Calculated properties

Formula, System, Method, Remark, Change in the same atom's Si 2p binding energy on introducing the defect [eV], Contribution of initial-state effects to the silicon 2p XPS shift compared with the same atom without the defect [eV], "Si 2p chemical shift due to final-state effects, relative to the same atom in the defect-free system [eV]"
SiO2/Si(001), Si atom (bonded to 3 O at 1.61 to 1.63 Å and 1 S at 2.12 Å; bonded to the added S; 3.2 Å into the amorphous SiO2 from the interface) at a Si dangling bond (backed by three O) with added SH (charge 0; 3.3 Å into the amorphous SiO2 from the interface) in a stack, PBEsol ΔSCF on HSE06 geometries, atoms' shifts narrowly missed their lab check; one small model of the interface; the frozen core made Si's shifts 12% too large in test molecules, 0.40, 0.67, -0.27